DFT results

compound, space group, system, theory, result, lab value
strontium calcium tin telluride SrCaSn₂Te₄, P2/m, "gallium substituting for tin (site 1 of 2), 1 of 8 replaced", DFT-HSE06, computed gap between filled and empty levels 0.000 eV, -
B2 CoFe, Pm-3m, -, rVV10, density of states within about 0.4 eV of the Fermi level 0.891 states/eV per atom; spin polarisation near the Fermi level -65.87 %; largest spin moment on one atom 2.729 μB, "ordered moment 3.05 μB (ordered CsCl type, for Fe, approximate)"
ordered Cd₀.₇₅Hg₀.₂₅Se, Pmn2₁, -, PET-MAD-S 1.6 (machine-learned potential), energy of formation -0.64 eV/atom, -
strontium platinum nickel germanide Sr₂PtNi₃Ge₄, P4̄m2, -, DFT-r2SCAN, lattice constant a 4.209 Å; lattice constant c 10.03 Å, -